Simulation summary

orthorhombic MoV2TiO10 (Pmn2_1, #31), element: Li by r2SCAN+U => theoretical specific capacity for lithium insertion 65 mAh/g